Computed values

With PET-OMat-S (machine-learned potential), we obtain for PtAg2CuAl4 in P3m1 (remark: without LO-TO splitting) a highest phonon wavenumber at q = 0 (without LO–TO splitting) of 332 cm^-1.
With DD-RSH-CAM, we obtain for CrAlF6 in P4/mmm (all spins aligned parallel) a theoretical bandgap of 11.38 eV.
With DFT-PBEsol, we obtain for WRe4Al in F-43m a min. optical phonon freq. at Γ (imag. as negative) of 64.83 cm^-1.
With GAM, we obtain for ZrFeCo4 in F-43m ((001) biaxial strain, ε∥ = -3.6%, ε⊥ = 0) a near-Fermi-level density of states (DOS, window half-width ≈ 0.2 eV) of 0.973 states/eV per atom, a DOS spin polarization near EF of -65.69 % and a highest spin magnetic moment among all atomic sites of 2.854 Bohr magnetons.
With PET-OMat-S (machine-learned potential), we obtain for Ti5VRhNi in Pmm2 a B0 of 147 GPa.
With LAK, we obtain for CsYS2 in R-3m a hole conductivity effective mass (directional harmonic mean) of 0.674 m0.
With DFT-r2SCAN, we obtain for ordered SrMg0.5Cd1.5 in Cm (remark: doubtful: two programs disagree under PBEsol) a cell volume per atom of 29.6 Å³/atom.
Calculations on V4ZnC2As in P-6m2 (-1.5% [11-20] uniaxial strain) with HSE12s yield a near-Fermi-level density of states (DOS, window half-width ≈ 0.2 eV) of 0.399 states/eV per atom, a strain energy of 2.756 meV atom⁻¹ and a uniaxial stress (+ tensile, − compressive) of -5.211 GPa.
Calculations on Mg2CdZn2Se5 in I-4m2 (+2.4% uniaxial strain along [100]) with DFT-r2SCAN yield a theoretical bandgap of 2.05 eV.
Calculations on Pd3NiAu2 in P4/mmm with DFT-PBEsol yield a net spin moment of 0.22 μB/atom.
Calculations on Ni2Te in P63/mmc with DFT-HSE06 yield a theoretical bandgap of 0.00 eV.
Calculations on Ca2Ag2GaSn3 in Cm (at 0.5 gigapascals) with HSE12s yield a theoretical bandgap of 0.00 eV.
Calculations on FeAu2Ag6 in C2/m with DFT-PBEsol yield a near-Fermi-level density of states (DOS, window half-width ≈ 0.2 eV) of 0.587 states/eV per atom, a DOS spin polarization near EF of -52.78 % and a highest spin magnetic moment among all atomic sites of 3.120 Bohr magnetons.
With HISS, we obtain for TiCoNiAl in P4/nmm a near-Fermi-level density of states (DOS, window half-width ≈ 0.4 eV) of 0.484 states/eV per atom.
Calculations on MoFe2Ge in Ama2 with DFT-PBEsol yield a near-Fermi-level density of states (DOS, window half-width ≈ 0.2 eV) of 0.855 states/eV per atom, a DOS spin polarization near EF of -6.45 % and a highest spin magnetic moment among all atomic sites of 2.214 Bohr magnetons.
Calculations on SrCuO2 in P4/mmm (using the SrAgO2 cell parameters) with DFT (LDA) yield a near-Fermi-level density of states (DOS, window half-width ≈ 0.2 eV) of 0.407 states/eV per atom and a mean Fermi velocity ⟨vF⟩ of 3.583 10⁵ m/s.